{"compound": "reaction MoH2(EtCp)2* + O* → MoH2(EtCp)* + cyclo[C(CH2CH3)(O)CHCHCHCH]* on Mo(110) precovered with 9.1 O per nm²", "system": "surface cell area 1.75 nm²", "method": "rev-vdW-DF2", "remark": "the barrier may be too low, as DFT didn't follow the whole path; DFT didn't follow the whole path", "transition-state Mo–C bond length for the bond being broken [angstrom]": 2.95, "C-O bond length in the transition state (forming bond) [angstrom]": 1.50, "modulus of the imaginary harmonic frequency of the transition structure on a rigid slab [cm^-1]": 52, "q_ads(TS), net Bader charge [e]": -1.69, "ΔE_ZPE‡ for the forward reaction [eV]": 0.07}